DFT results

According to ωB97M-V/SMD//B3LYP-D4 with no outer waters, the aqueous conversion of [CrCl2(OH)2(H2O)2]⁻ (octahedral, quartet) to [CrCl2(OH)2(H2O)]⁻ (square pyramidal, quartet) (balanced with H2O(l)) (remark: not checked against measurements) has a standard Gibbs energy change at 25 °C of 22.2 kJ/mol. According to ωB97M-V//ωB97X-D3(BJ), the gas-phase dissociation ZrCl4(py)⁻ → ZrCl3(py) + Cl⁻ (py: pyridine) (remark: not checked against measurements) has a dissociation energy at 0 K of 2.50 eV. According to r2SCAN + spin-orbit coupling + Boltzmann transport with a constant relaxation time, LaNi4Si (Cmmm) (r2SCAN structure, axes c < a < b) (remark: the same calculation in r2SCAN missed its lab check on Hall coefficients for a constant mean free path) has an ordinary weak-field Hall coefficient at 295 K (negative if electron-like) (field along a) of -0.041 ×10⁻¹⁰ m³/C, an ordinary weak-field Hall coefficient at 295 K (negative if electron-like) (field along b) of 0.752 ×10⁻¹⁰ m³/C, an ordinary weak-field Hall coefficient at 295 K (negative if electron-like) (field along c) of -2.60 ×10⁻¹⁰ m³/C and an ordinary weak-field Hall coefficient at 295 K (negative if electron-like) (averaged over directions) of -0.631 ×10⁻¹⁰ m³/C. At the transition-state theory on ωB97M-V//r2SCAN+rVV10 level, bis(cyclopentadienyl)ruthenium adsorbed on a full inhibitor layer of butylphosphonic acid (bound by BuPO3H2 + OH* → PC4H10O3* + H2O; 0.7 per nm²) on amorphous SiO2 with a methylated surface, used as a model of SiOCH, having 2.8 Si-CH3 and 1.4 OH per square nanometer (cell footprint 1.45 nm²) (remark: not checked against measurements; one patch of a glass that a learned potential made; the slab may have a lower form; with estimated vibrations) shows a Arrhenius activation energy of molecular desorption (250 °C) of 0.71 eV, a log10 of the rate constant of molecular desorption in s⁻¹ (150 °C) of 7.8, a log10 of the rate constant of molecular desorption in s⁻¹ (250 °C) of 9.5 and a log10 of the rate constant of molecular desorption in s⁻¹ (350 °C) of 10.5. At the a mean-field microkinetic model on r2SCAN+rVV10//rev-vdW-DF2 (worse than guessing on published processes) level, thermal ALD of PtSi on Si-terminated PtSi(011) (axes b < a < c) from Pt(acac)2, then Si2Cl6, then H2 (doses: 10 Pa for 2 s then 100 Pa for 10 s then 100 Pa for 10 s, with 5 s purges, acac: acetylacetonate) (remark: this model missed its lab check; the model has no sink for the precursor's carbon, so any that stays limits growth; saturation is unsure, as dense layers rebuild the surface; self-limited growth, off the film's composition, with solid SiO2 favoured; not yet steady) shows a net Pt growth per cycle (400 °C) of 0.61 atoms/nm² and a net Si growth per cycle (400 °C) of 0.00 atoms/nm². According to r2SCAN meta-GGA, a Zn atom (bonded to 4 O; 2.56 Å from the defect) at interstitial H (charge +1; as a hydroxyl; nearest metals Zn at 2.4 Å, In at 2.5 Å, Ga at 2.5 Å, Ga at 2.5 Å and Zn at 2.6 Å) in amorphous multicomponent oxide with In, Ga and Zn cations in a mole ratio of 2:1:2 (remark: such values missed their lab check; a learned potential made the glass) has a quadrupole coupling C_Q of ⁶⁷Zn of -20.6 MHz and a field-gradient asymmetry η of 0.77. At the r2SCAN meta-GGA level, lanthanum-doped Al0.67Sc0.33N, hexagonal BN-like polymorph with planarity enforced, 8.33% cation-site doping (0 GPa, Al28Sc16La4N48 quasirandom supercell, single configuration) (remark: not checked against measurements) shows a lattice constant a of 3.536 Å and a lattice constant c of 4.399 Å. At the HSE06 on r2SCAN+rVV10 geometries level, HfO2 in the centrosymmetric orthorhombic Pbcn structure with vanadium substituting for 3.12% of the cations and nitrogen for 1.56% of the anions (0 GPa, Hf31VO63N quasirandom supercell, single configuration) (remark: not checked against measurements) shows a calculated band gap (counting any defect levels) of 4.01 eV.